HSE06+BSE gives Ruddlesden-Popper Ba$_{2}$ZrO$_{4}$ (shear strain of +6.75% between the [110] and [001] directions) a refractive index at 589 nm with excitons of 2.171.